DFT results

Within DFT-r2SCAN, PbFCl-type LaSeF (P4/nmm) is found to have a volume of 20.6 Å³ per atom.